Computed values

Formula	Case	Theory	Remark	Electronic contribution to the mean static polarizability [Å^3]
gaseous ScF2	name: scandium difluoride	ωB97M-V without VV10//ωB97X-D3(BJ)	not checked against measurements	12.2